Computed values

rutile ruthenia, substitutional P impurity at the Ru site (P_Ru), substituted fraction x = 1/8 by PBEsol -> density of states within about 0.4 eV of the Fermi level 0.635 states/eV per atom
TaMo3Se7Cl (Amm2), close pair by rVV10 -> density of states within about 0.4 eV of the Fermi level 0.543 states/eV per atom, interaction energy of the pair (negative for attraction) 0.331 eV
tetragonal Be₁₂Mo (I4/mmm, #139), neutral Mo-site vacancy (V_Mo), 52-atom host supercell by r2SCAN+SOC -> density of states within about 0.4 eV of the Fermi level 0.165 states/eV per atom
Pt7Sn (Fm-3m), In substituting for Sn, 1 in 4 by PBEsol -> density of states within about 0.4 eV of the Fermi level 0.995 states/eV per atom
hexagonal Zr₂In (P6₃/mmc, #194), neutral interstitial H atom (Hᵢ), 36-atom host supercell by HSE06 -> density of states within about 0.4 eV of the Fermi level 0.752 states/eV per atom
Rh3Co7 (P-6m2), Zn substituting for Co (site 3 of 4), 4.76% Zn by r2SCAN -> density of states within about 0.4 eV of the Fermi level 0.817 states/eV per atom, spin polarisation near the Fermi level -53.30 %, net spin moment of the cell 41.71 μB, largest spin moment on one atom 1.954 μB
cubic TiNi₇ (Fm3̄m, #225), substitutional vanadium impurity at the Ti site, substituted fraction x = 1/4 by r2SCAN+rVV10 -> density of states within about 0.4 eV of the Fermi level 0.955 states/eV per atom, spin polarisation near the Fermi level -62.91 %, net spin moment of the cell 11.64 μB, largest spin moment on one atom 0.974 μB
triclinic BaAg₂Bi₂ (P1̄, #2), substitutional In impurity at the Ag site (In_Ag) (6-fold site), substituted fraction x = 1/12 by r2SCAN -> density of states within about 0.4 eV of the Fermi level 0.232 states/eV per atom
WPd12 (Im-3), neutral C interstitial, 26-atom cell by HSEsol -> density of states within about 0.4 eV of the Fermi level 0.529 states/eV per atom
Sc2ZrN2 (R-3m) by HSE06 -> density of states within about 0.4 eV of the Fermi level 0.403 states/eV per atom
cubic LiSr₂RuO₆ (Fm3̄m, #225), neutral Li-site vacancy (V_Li), 40-atom host supercell by PBEsol -> density of states within about 0.4 eV of the Fermi level 0.431 states/eV per atom
orthorhombic Pd₂P (Cmc2₁, #36), substitutional Te impurity at the P site (Te_P) (9-fold site), with 25% tellurium by r2SCAN -> density of states within about 0.4 eV of the Fermi level 0.358 states/eV per atom